First-principles data

| formula | space group | system | lab value | method | remark | result |
|---|---|---|---|---|---|---|
| LaIn₃I₆ | P2₁/c | (111̄) face | - | r2SCAN+rVV10 | - | surface energy 0.19 J/m2 |
| K₄Be₃O₅ | C2/c | (001) face | - | r²SCAN | - | ionization energy 3.14 eV |
| Cu₂CrSe₄ | P4̄2m | orbitals: Cr Cu Se | - | r2SCAN+rVV10 | - | share of Se p at the top of a free layer's filled states 71 %; share of Cr s at the bottom of a free layer's empty states 0.00 %; share of Cr d at the bottom of a free layer's empty states 70 %; share of Cu s at the bottom of a free layer's empty states 3 %; share of Cu d at the bottom of a free layer's empty states 12 %; share of Se s at the bottom of a free layer's empty states 0.00 % |
| NiGeSb | P21/c | - | - | r²SCAN | - | bulk modulus 106 GPa |
| CrVO4-type indium(III) phosphate | - | - | band gap 4.5 eV (orthorhombic) | HSE06 | - | calculated band gap 4.53 eV |
| chalcopyrite magnesium silicon arsenide | I4̄2d | - | - | r²SCAN | - | mean linear thermal expansion at 300 K in the full quasi-harmonic approximation by r2SCAN 5.1 10⁻⁶/K; share of the positive part of the expansion at 300 K that modes with a negative Grüneisen parameter cancel, by r2SCAN 22 % |
| PrYMg₄ | F4̄3m | - | - | r²SCAN | - | density 3.38 g/cm³; energy above competing phases 20 meV/atom; states at Fermi level 1.08 per eV per atom |
| TlAlF4 | P4/mbm | - | - | r2SCAN+rVV10 | - | shear modulus 36 GPa; Young's modulus 90 GPa |
| ordered Sc₄.₅In₁.₅N | P3̄m1 | - | - | r2SCAN+rVV10 | - | volume 19.2 Å³/atom |
| ZrSiO4 | I41/amd | (100) surface | - | the study of adsorption in HSE06+D4 (starting from r2SCAN's structures) | - | adsorption energy of H2O by HSE06+D4 -1.06 eV |
| CuGePS | Pca21 | - | - | HSE06 | - | calculated least direct gap 1.56 eV; calculated band gap with spin-orbit coupling 1.27 eV |
| AlTi₄N₃ MAX phase | - | (101̄2) face | - | r²SCAN | - | work function 3.34 eV |
| YMoN₂ | Pnma | isolated Si solute atom | - | r²SCAN | - | heat of solution of Si on N's site 3.47 eV; heat of solution of Si on N's site at saturation 4.85 eV; change of volume by one atom of Si on N's site 13.1 Å³ |
| Cu₃VS₄ | I4̄2m | - | Cu3VS4 (sulvanite, P-43m): density 4 g/cm³ | r²SCAN | - | density 4.33 g/cm³; cohesive energy 4.15 eV/atom |
| CsYSe2 | R-3m | (10-14) surface | - | r²SCAN | - | ionization energy 4.47 eV |
| ordered Sc₃.₅In₁.₅N | I4/mmm | Va_N× center | - | r²SCAN | - | change of the net moment by a vacancy 0.00 μB |
| DyBi₂O₄Cl | P4/mmm | - | - | HSE06 | 4f levels left out | calculated least direct gap 2.78 eV; calculated band gap with spin-orbit coupling 2.25 eV |
| AuInO₂ | P6₃/mmc | (101̄0) face | - | r²SCAN | - | ionization energy 5.38 eV |
| In3Te2Se2 | C2/m | (40-1) surface | - | r2SCAN+rVV10 | - | surface energy 0.36 J/m2 |
| Fe₃Si₂O₈ | P2₁/c | - | - | HSE06 | - | net moment 0.00 μB/atom |
| Ba₄Sb₃ | I4̄3d | - | - | r2SCAN+rVV10 | - | net moment 0.00 μB/atom |
| Y₃Fe₂Ru₄ | P1̄ | - | - | r²SCAN | - | calculated band gap 0.00 eV |
| ordered PtSe₀.₂₅S₀.₇₅ | P4̄m2 | (103) face | - | r²SCAN | may be polar | surface energy 0.99 J/m2 |
| Ba12CuRu3O28 | P1 | - | - | r²SCAN | the magnetic order is undecided | largest atomic moment 0.86 μB; magnetisation 0.05 T; lead of parallel spins over the best other order 1 meV per magnetic atom |
| Zr₃PbC | Cmcm | (130) face | - | r²SCAN | - | surface energy 1.56 J/m2 |
| Ag2HgGeTe4 | I-42m | (001) surface | - | r2SCAN+rVV10 | - | ionization energy 5.06 eV |
| NaSn3As3 | Pmc21 | - | - | r2SCAN+rVV10 | - | bulk modulus 28 GPa |
| ScHf₂Sn | Cmcm | (010) face | - | r²SCAN | - | work function 3.42 eV |
| PF5 | P63/mmc | - | - | derived from HSE06, and from the study of self-trapping (r2SCAN+rVV10, with the carrier's self-interaction removed), with any spin-orbit correction | - | calculated band gap, with any spin-orbit shift, less the depth of the self-trapped hole's level 4.44 eV |
| ScZr₃N₄ | Pm3̄m | (100) face | - | r²SCAN | - | adsorption energy of H by r2SCAN -0.37 eV; adsorption energy of OH by r2SCAN -1.871 eV; adsorption energy of H less that of OH by r2SCAN 1.50 eV |
| Mg₄Zn₁₁BeS₁₆ | I4̄2m | (101) face | - | r²SCAN | - | surface energy 0.58 J/m2 |
| Te₃Se | C2/m | - | - | r2SCAN+rVV10 | - | density 6.48 g/cm³; energy above competing phases 98 meV/atom; cohesive energy 2.47 eV/atom; states at Fermi level 0.51 per eV per atom |